Simulation summary

PtGe2 in Pnnm was studied in HSE12s, where its near-Fermi-level density of states (DOS, window half-width ≈ 0.2 eV) equals 0.293 states/eV per atom.
Within AM05, Ru2PtNi in Cmmm is found to have a near-Fermi-level density of states (DOS, window half-width ≈ 0.2 eV) of 1.464 states/eV per atom and a mean Fermi velocity ⟨v_F⟩ of 3.592 10⁵ m/s.